With DFT-PBEsol, we obtain for GdZr2Pd2 [I4/mmm] a density of 8.257 g/cm³, a mean distance to the nearest neighbour of 2.789 Å, a lattice constant a of 4.596 Å, a lattice constant c of 10.52 Å and a mean distance from Gd to its 18 nearest neighbours of 3.547 Å.

With DFT-PBEsol, we obtain for ZrTiIr [Imma] a volume of 17.1 Å³ per atom.

With DFT-r2SCAN, we obtain for HfTi2N [Cmc21] a density of 8.053 g/cm³, a mean distance to the nearest neighbour of 2.125 Å, a lattice constant a of 3.125 Å, a lattice constant b of 15.38 Å, a lattice constant c of 4.945 Å and a mean distance from Ti to its nearest neighbour of 2.094 Å.

Calculations on ordered Mo0.5W0.5Pt2Pd2 [P2/m] ((1+1) SL) with DFT-r2SCAN yield a mean distance from W to its 12 nearest neighbours of 2.756 Å and a mean distance from Mo to its 12 nearest neighbours of 2.763 Å.

With DFT-r2SCAN, we obtain for Mn3Fe3Ge2 [Pmmn] ((2+2) SL) a net moment of 1.72 μB per atom.

With DFT-r2SCAN, we obtain for ScIr2Ge [I4/mmm] a density of 13.75 g/cm³, a mean distance to the nearest neighbour of 2.722 Å, a lattice constant a of 4.143 Å, a lattice constant c of 7.064 Å and a mean distance from Ge to its 12 nearest neighbours of 2.791 Å.

With DFT-PBEsol, we obtain for WPtCu [P4/nmm] a calculated band gap of 0.00 eV.

With DFT-r2SCAN, we obtain for ScGaGeTe [P21/m] ((2+2) SL) a density of states within about 0.4 eV of the Fermi level of 0.282 states/eV per atom.

Calculations on LaRu2AsSi [I4mm] with DFT-HSE06 (remark: doubtful: it includes the strain energy of another functional's geometry) yield an energy of formation of -1.06 eV per atom.

With DFT-HSE06, we obtain for Cr2TiSe4 [C2/m] a largest spin moment on one atom of 3.390 μB.

Calculations on Fe6ScAlN [P4mm] ((1+1) SL) with HLE17 yield a net moment of 1.41 μB per atom.

Calculations on a sheet of ZnSnO3 with HSE12s yield a calculated smallest direct gap of 0.485 eV.